crystal, symmetry, method, remark, calculated bandgap energy [eV], expt.
A-type scandia, -, HSE, -, 5.2, Sc2O3 (Ia-3): band gap 5.7 eV
Heusler Ru2TiSn, Fm-3m, HSE, -, 0.7, -
silver niobium oxide (AgNbO3), "R-3, no. 148", an optimally tuned hybrid with spin-orbit coupling, -, 5.2, AgNbO3 (phase not stated): band gap 2.86 eV
DyMg4Cd3, R-3m, r²SCAN, 4f levels left out, 0.0, -
wurtzite copper(I) hydride, -, r²SCAN, -, 0.8, -
CsIn3S5, "P2_1/c, no. 14", HSE, -, 3.0, -
SiSe4, "I-42d, no. 122", r²SCAN+rVV10, -, 1.4, -
W5Ir2B14, Pmmn, HSE, -, 0.0, -
magnesium tellurite (MgTeO3), "R-3, no. 148", HSE06+D3, -, 4.6, -
PbC2N2H7I2Br, "P1, no. 1", HSE, -, 2.4, -
CsLaIn4I8, "I-4, no. 82", DD-RSH-CAM with spin-orbit coupling, -, 3.3, -
KMg3AlSi3O10(OH)2, P1, r²SCAN, -, 5.0, -
La2NiZnP4, "I-42d, no. 122", r²SCAN, -, 0.0, -
CdTe3, "Cc, no. 9", HSE, -, 0.9, -
Sc3SiB5, P-3m1, r²SCAN+rVV10, -, 0.0, -
Sr3Ir2O8, "P2_1/m, no. 11", HSE, -, 2.2, -